DFT results

Calculations on RbSmSe2(11-20) [R-3m] covered by ZrS(001) [P4/nmm] with r2SCAN+rVV10 yield a shortest film–substrate distance of 2.88 Å and an interface dipole potential of 0.327 eV.